With r2SCAN, we obtain for a (10-11)-oriented surface of hexagonal LaRu3B2 (space group No. 191) a WF of 3.5 eV.